First-principles data

Within r2SCAN+rVV10, a substitutional As impurity at the Mg site in cubic magnesium cadmium telluride Mg₃CdTe₄ (#215) (ordered alloy) is found to have a d_min(As–Te), q = 0 of 2.80 Å, a distance of the As atom from the lattice site, charge 0 of 0.67 Å, a d_min(As–Te), q = -1 of 2.81 Å, a distance of the As atom from the lattice site, charge -1 of 1.16 Å, a d_min(As–Te), q = -2 of 2.66 Å and a distance of the As atom from the lattice site, charge -2 of 2.08 Å.
Within HSE06 on r2SCAN+rVV10 geometries, Sr/W co-substituted HfO₂ (monoclinic, P21/c) with cation fractions of 3.12% and 3.12%, respectively (zero stress, one Hf₃₀SrWO₆₄ special quasirandom structure (SQS)) (remark: not checked against measurements) is found to have a calculated VBM–CBM gap (counting any defect levels) of 3.69 eV.
The band of the bend of OH bonded to Si (one mode per cell) at the reacting site after the step La-O-H* + Hf(NMe2)4 → La-O-Hf(NMe2)3* + HNMe2 (earlier: LaCp3 binds at O-H and loses Cp as CpH, then H2O replaces the grafted group's Cp with OH, releasing CpH (twice)) on hydroxylated α-cristobalite SiO₂(101) (single silanols, 4.9 OH/nm²) (computational cell 1.6 nm² in area) was studied in r2SCAN+rVV10 (remark: not checked against measurements; other bonds also changed, which the equation doesn't show; the product may have lower forms), where its infrared intensity per cell for polarization perpendicular to the surface equals 0.2 km/mol.
The band of the N-H stretch of NH bonded to Hf and Si (one mode per cell) at the reacting site after the step N-H* + HfCl4 → N-HfCl3* + HCl on NH₂/NH-terminated amorphous Si₃N₄ (4.3 NH₂/nm², 4.3 NH/nm²) (computational cell 1.2 nm² in area) was studied in rev-vdW-DF2 (remark: one small patch, and a learned potential made the glass; the product may have lower forms), where its mean internuclear distance r of the bonds taking part in the stretch equals 1.023 Å.